Calculated properties

We ran PBEsol on the band of the O-H stretch of OH bonded to Mo (one mode per cell) at the reacting site after the step O-MoCl4* + H2O + H2O → O-MoCl3(OH)* + HCl + H2O (earlier: MoCl5 binds at O-H and loses Cl as HCl) on (101) surface of α-cristobalite SiO$_{2}$ with 4.9 Q³ silanols/nm² (cell area 1.6 nm²) (remark: not checked against measurements; the product may have lower forms) and found that its infrared intensity (per cell, field normal to the surface) is 5.8 km/mol.
When a Hf atom (in C2H7HfNO; bonded to O and N, and to 3 O of the surface) of the adsorbed product of the step (O)2Hf(NMe2)2* + H2O → (O)2Hf(NMe2)(OH)* + HNMe2 (earlier: Hf(NMe2)4 binds at O-H and loses NMe2 as HNMe2, then the grafted group loses NMe2 as HNMe2 to another O-H) on hydroxylated (-111) surface of monoclinic HfO$_{2}$ with 2.3 terminal and 2.3 bridging OH groups per nm² (surface concentration Γ = 0.76 nm⁻²) is calculated with r2SCAN ΔSCF on r2SCAN+rVV10 geometries (remark: not checked against measurements; the product may have lower forms; less sure for a transition metal in a compound), the core-level Hf 4f7/2 binding-energy shift (relative to Hf bonded to 4 N in gaseous Hf(NMe2)4) is 0.75 eV, the initial-state part of the Hf 4f7/2 shift (relative to Hf bonded to 4 N in gaseous Hf(NMe2)4) is 1.35 eV and the final-state (screening) part of the Hf 4f7/2 shift (relative to Hf bonded to 4 N in gaseous Hf(NMe2)4) is -0.60 eV.
When CH$_{3}$Br* on Si-terminated C54-TiSi$_{2}$(111) is calculated with r2SCAN+rVV10//rev-vdW-DF2 (remark: the same calculation in rev-vdW-DF2 missed its lab check), the adsorption energy (negative if bound) is -0.43 eV and the formation energy (against CH4(g), HBr(g) and H2(g)) is 0.42 eV.
When Rh(EtCp)(cod) adsorbed on Rh(211) (cod: 1,5-cyclooctadiene) is calculated with optB88-vdW//rev-vdW-DF2 (remark: the same calculation in rev-vdW-DF2 missed its lab check on binding energies; some starts fell apart, so it may be short-lived), the harmonic free energy of adsorption at 10 Pa (200 °C) is -1.81 eV, the harmonic free energy of adsorption at 10 Pa (300 °C) is -1.50 eV and the harmonic free energy of adsorption at 10 Pa (400 °C) is -1.20 eV.
When an O atom (bonded to 2 Ga and 1 Zn; 3.38 Å from the defect) at interstitial H (charge -1; as a hydroxyl; nearest metals Zn at 2.4 Å, Zn at 2.5 Å, Ga at 2.8 Å, Ga at 2.9 Å and Zn at 2.9 Å) in amorphous InGaZnO_x (In/Ga/Zn molar ratio 1/3/6) is calculated with LAK on r2SCAN geometries (remark: such values missed their lab check; a learned potential made the glass; it may ionize in a larger cell; metals trap two of the electrons, and in HSE06 such forms are almost never as stable as charge +1), the quadrupole coupling C_Q of ¹⁷O is 5.25 MHz.
We ran r2SCAN-D4/SMD//B3LYP-D4 on the aqueous cleavage of the Si-O bond of Si(NH2)2(OH)-OSiH3 (a cluster model of silicon oxynitride) by HF (3 further explicit waters, etchant at 1 mol/L, associative path) (remark: this method missed its lab check; probably overstates the barrier, as another protonated group would leave first) and found that its Gibbs energy barrier at 25 °C (largest rise from the reactants or any minimum reached first) is 64.1 kJ/mol and its log10 of the Eyring rate per bond in s⁻¹ (25 °C, 1 mol/L of etchant) is 1.6.
When O$_{i}$ in CuAl$_{2}$ (I4/mcm, #140) (θ phase, 96-atom host supercell) is calculated with r²SCAN, the highest principal value of the elastic dipole tensor is 5.5 eV.
We ran r2SCAN+rVV10 on pseudomorphic 2 ML Mo/Ta(110) (remark: the added element's arrangement is assumed) and found that its d-band centre of top-layer Mo relative to the Fermi level is -0.05 eV.
We ran ωB97M-V//ωB97X-D3(BJ) on gaseous CrBr3⁺ (triplet, cation of: chromium tribromide) (remark: the singlet is spin-contaminated, so the true gap is probably about twice this; a ground state's spin is unsure; spin-contaminated) and found that its electronic energy of the singlet relative to the triplet is 0.50 eV.
We ran RPBE on rescaled r2SCAN geometries on the Mo-H pair (Mo on Cu's site and interstitial H) in Cu (Fm-3m, #225) (supercell with 108 lattice sites) (remark: not checked against measurements; only an order of magnitude, with no vibrational entropy) and found that its log10 of the equilibrium pairing constant (the pairs' concentration over the product of the lone atoms', all per host atom, in dilute solution at 100 °C) is 4.4 and its log10 of the equilibrium pairing constant (the pairs' concentration over the product of the lone atoms', all per host atom, in dilute solution at 400 °C) is 2.9.
We ran RPBE on migration of the Mo$_{Ru}$–V$_{Ru}$ pair in hexagonal close-packed Ru (path: the lowest for long-range travel) (remark: a rival form or path lies close; the same calculation in PBEsol missed its lab check) and found that its lowest principal value of the saddle's elastic dipole less the ground state's orientation average (positive if it expands the crystal) is 0.9 eV, its middle principal value of the saddle's elastic dipole less the ground state's orientation average (positive if it expands the crystal) is 6.4 eV and its highest principal value of the saddle's elastic dipole less the ground state's orientation average (positive if it expands the crystal) is 9.6 eV.
We ran r²SCAN on a Hf atom (bonded to 7 O at 2.06 to 2.31 Å; 5.1 Å from the defect's centre; 5.2 Å into the monoclinic HfO2(010) from the electrode's outer plane) at a Ti vacancy (in the electrode's outer plane) in a stack of m-phase HfO$_{2}$(010) film between TiN(001) contacts (remark: one small model of the interface; the stack has a lower, rebuilt form) and found that its Bader charge of Hf (ground state) is 2.71 e.
We ran PBE0-D3(BJ)//ωB97X-D3(BJ) on the gas-phase dissociative electron attachment e⁻ + SiCl(OEt) → Si(OEt)⁻ + Cl (remark: not checked against measurements) and found that its thermochemical threshold energy at 0 K is 4.05 eV.
We ran PBE0-D3(BJ)//ωB97X-D3(BJ) on the gas-phase dissociative ionization e⁻ + OsOCl3 → OsCl3 + O⁺ + 2 e⁻ (remark: not checked against measurements) and found that its thermochemical threshold energy at 0 K is 18.88 eV.
When the reaction O-H* + Mo(NMe2)4 → O-Mo(NMe2)3* + HNMe2 (Mo(NMe2)4 = tetrakis(dimethylamido)molybdenum) on wurtzite-type CoO(0001) surface with a bridging OH coverage of 5.7 nm⁻² (model of the native oxide of Co) (1.40 nm² supercell) is calculated with rev-vdW-DF2//r2SCAN+rVV10 (remark: r2SCAN+rVV10 missed its lab check on barriers; a spin crossing wasn't calculated; an electron probably moves on adsorption; includes a rearrangement of the surface; its electronic state is in doubt; this method nearly closes the oxide's gap), the activation barrier (from the adsorbed state) is 1.03 eV.
We ran ωB97M-V//ωB97X-D3(BJ) on gaseous MoO2Cl(NEt2) (name: chloro(diethylamido)dioxomolybdenum) (remark: not checked against measurements) and found that its vertical ionization energy is 9.40 eV, its vertical electron affinity is 0.81 eV, its adiabatic electron affinity is 1.79 eV and its anion vertical detachment energy is 2.79 eV.
When the gas-phase silylation BCl3 + Si2Cl6 → BCl2SiCl3 + SiCl4 is calculated with ωB97M-V//ωB97X-D3(BJ) (remark: not checked against measurements), the reaction enthalpy at 298 K is -4.6 kJ/mol, the Gibbs energy of reaction at 100 °C and 1 bar is -8.7 kJ/mol, the Gibbs energy of reaction at 200 °C and 1 bar is -10.2 kJ/mol, the Gibbs energy of reaction at 300 °C and 1 bar is -11.7 kJ/mol and the Gibbs energy of reaction at 400 °C and 1 bar is -13.2 kJ/mol.
We ran DD-PBE0 on HSE06 geometries on the Ge$_{Al}$–H$_{i}$ complex in alpha-Al$_{2}$O$_{3}$ (R-3c, #167) (charge -1, spin 1/2, about C3 symmetry, nucleus: Al with 6 O at 1.80 to 1.99 Å, 3.83 Å from the atom with the most spin, mean of 3 alike) and found that its quadrupole coupling eQVzz/h of ²⁷Al is -4.77 MHz and its net spin on the atom (in its Voronoi cell) is 0.002 electrons.
We ran transition-state theory on RPBE with rev-vdW-DF2's prefactor on an individual Ru atom on an uncovered RuAl(110) substrate (remark: the same calculation in r2SCAN+rVV10 missed its lab check on barriers; functionals disagree on its spin) and found that its rate per path of hopping in the easiest direction (25 °C) is 1.9 s⁻¹, its rate per path of hopping in the easiest direction (100 °C) is 510 s⁻¹, its rate per path of hopping in the easiest direction (250 °C) is 290000 s⁻¹ and its rate per path of hopping in the easiest direction (400 °C) is 9.9e+06 s⁻¹.
We ran ωB97M-V//ωB97X-D3(BJ) on the gas-phase dissociative ionization e⁻ + RuMe → Ru + CH3⁺ + 2 e⁻ (remark: not checked against measurements; an atom's spin-orbit lowering may be too small) and found that its thermochemical threshold energy at 0 K is 12.08 eV.
We ran ωB97M-V//ωB97X-D3(BJ) on the gas-phase electron-impact dissociative ionization SiCl(OH)$_{2}$ + e⁻ → Cl⁺ + Si(OH)$_{2}$ + 2e⁻ (remark: not checked against measurements) and found that its thermochemical threshold energy at 0 K is 15.56 eV.
We ran r2SCAN-D4/SMD//B3LYP-D4 on the aqueous cleavage of the Si-H bond of Si-H at a corner of a ten-atom cage cut from silicon and capped with H, as on a (111) face (a cluster model of silicon) by F⁻ (with 3 extra explicit water molecules and 1 M etchant, via an associative route other than the lowest route identified) (remark: this method missed its lab check) and found that its Gibbs energy barrier at 25 °C (largest rise from the reactants or any minimum reached first) is 132.2 kJ/mol.
We ran harmonic transition-state theory on r2SCAN+rVV10//rev-vdW-DF2 on the reaction RuH(PF$_{3}$)$_{2}$* → RuH(PF$_{3}$)* + PF$_{3}$* on Ru/Si-terminated CsCl-type RuSi(110) (remark: the same calculation in rev-vdW-DF2 missed its lab check on barriers) and found that its log10 of the forward rate constant in s⁻¹ (200 °C) is 0.6, its log10 of the forward rate constant in s⁻¹ (300 °C) is 2.7, its log10 of the forward rate constant in s⁻¹ (400 °C) is 4.2 and its log10 of the backward rate constant in s⁻¹ (300 °C, per site at unit coverages) is 3.5.
When the reaction Si-H + NH3 → Si-NH2 + H2 of one molecule with one Si-H bond in hydrogenated amorphous silicon carbonitride (a-SiCN:H, 21 at.% H, Si$_{46}$N$_{32}$C$_{26}$H$_{28}$ cell) (scission of one typical 1.47 Å bond, first shell of attacked Si: 1 H + 2 N + 1 C, of departing H: 1 Si) is calculated with r2SCAN+rVV10 (remark: not checked against measurements; the glass is a bond-switching model; this glass's gap and easiest reactions may be those of defects), the energy of the molecule beside the bond before it reacts (relative to the free gas and the empty glass) is 0.31 eV.